Calculated properties

compound, space group, functional, result
CaCuSn2, Cmcm, r2SCAN, "resistivity × MFP, worst axis 22.1 ×10⁻¹⁶ Ω m²"
Ba3Mg4Pd4, Immm, r2SCAN, "resistivity × MFP, worst axis 45.7 ×10⁻¹⁶ Ω m²"
Ti2MnAu, P4/mmm, r2SCAN, "resistivity × MFP, worst axis 31.9 ×10⁻¹⁶ Ω m²"
Sc4Ru2Zn, R-3m, r2SCAN, "resistivity × MFP, worst axis 17.2 ×10⁻¹⁶ Ω m²"
Ti2AuZn3, Fmmm, r2SCAN, "resistivity × MFP, worst axis 51.9 ×10⁻¹⁶ Ω m²"
Lu3Mn3Ga2Si, P-62m, r2SCAN, "resistivity × MFP, worst axis 133 ×10⁻¹⁶ Ω m²"
Hf2ZrTiN, P4/mmm, r2SCAN, "resistivity × MFP, worst axis 14.4 ×10⁻¹⁶ Ω m²"
VMoCo6, P-6m2, r2SCAN, "resistivity × MFP, worst axis 31.4 ×10⁻¹⁶ Ω m²; current spin polarization -45 %"
Sr3Ca2Pt2, C2/c, r2SCAN, "resistivity × MFP, worst axis 47.1 ×10⁻¹⁶ Ω m²"
Y3Mg3AuAl2, P-62m, r2SCAN, "resistivity × MFP, worst axis 74.2 ×10⁻¹⁶ Ω m²"
ScZr2Ru5B2, P4/mbm, r2SCAN, "resistivity × MFP, worst axis 21.9 ×10⁻¹⁶ Ω m²"
YScSb2, R-3m, r2SCAN+rVV10, "resistivity × MFP, worst axis 57.0 ×10⁻¹⁶ Ω m²"
La2PdZn3, Fmmm, r2SCAN, "resistivity × MFP, worst axis 18.1 ×10⁻¹⁶ Ω m²"
ScPd12In3, P4/mmm, r2SCAN, "resistivity × MFP, worst axis 19.3 ×10⁻¹⁶ Ω m²"
Ag6HgF12, R-3, r2SCAN, "resistivity × MFP, worst axis 102 ×10⁻¹⁶ Ω m²; current spin polarization -100 %"
Sr2MgIr3Ga4, P-4m2, r2SCAN, "resistivity × MFP, worst axis 29.1 ×10⁻¹⁶ Ω m²"
CaMg14Hf, P4/mmm, r2SCAN, "resistivity × MFP, worst axis 18.1 ×10⁻¹⁶ Ω m²"
Mn2Rh9Pd, P4/mmm, r2SCAN, "resistivity × MFP, worst axis 15.0 ×10⁻¹⁶ Ω m²"
SrMgPtGa2, Imm2, r2SCAN, "resistivity × MFP, worst axis 14.5 ×10⁻¹⁶ Ω m²"
Sc6Ru5Si, Cmmm, r2SCAN, "resistivity × MFP, worst axis 17.1 ×10⁻¹⁶ Ω m²"
La2Ir4ZnSn3, P-4m2, r2SCAN, "resistivity × MFP, worst axis 23.1 ×10⁻¹⁶ Ω m²"
Ta6VW, Cmmm, r2SCAN, "resistivity × MFP, worst axis 11.1 ×10⁻¹⁶ Ω m²"
Y2NiGe2, C2/m, r2SCAN, "resistivity × MFP, worst axis 29.1 ×10⁻¹⁶ Ω m²; current spin polarization 22 %"
VNi6Ir2, C2/m, r2SCAN, "resistivity × MFP, worst axis 11.8 ×10⁻¹⁶ Ω m²; current spin polarization -3 %"